DFT results

Ba2NiAs3 in Fmmm, no. 69 by r2SCAN+rVV10 → cell volume per atom 26.3 Å³/atom
CsLiThSe3 in Cmcm, no. 63 by r2SCAN+rVV10 → magnitude of the Li quadrupole coupling constant 0.049 MHz, maximum lithium nuclear quadrupole resonance (NQR) frequency 0.028 MHz, electric field gradient Vzz at Th -13.0 ×10²¹ V/m², Th-site field-gradient asymmetry parameter 0.91, magnitude of the Th quadrupole coupling constant 975 MHz, maximum thorium nuclear quadrupole resonance (NQR) frequency 262 MHz
C5H5CuIN3O in C2/c, no. 15 by r2SCAN+rVV10 → linear pressure coefficient of Eg -21.4 meV/GPa, calculated band gap volume deformation potential 0.35 eV, calculated derivative of the smallest direct gap with respect to ln V 0.47 eV, bulk modulus under hydrostatic loading 16.4 GPa
In3Se in Imma, no. 74 by HSE06 → calculated band gap Eg 0.00 eV